Simulation summary

[PBEsol] In5As3Sb2 (space group I-4m2): E_form = -0.1 eV/atom
[mBEEF] intermetallic Y4ZnGa3 (space group P4/mmm) (remark: doubtful: it includes the strain energy of another functional's geometry): E_form = -0.6 eV/atom